DFT results

| Formula | Space group | Functional | Electron band mass [m₀] |
|---|---|---|---|
| cubic KCdF3 | Pm-3m | PBEsol+D3(BJ) | 0.45 |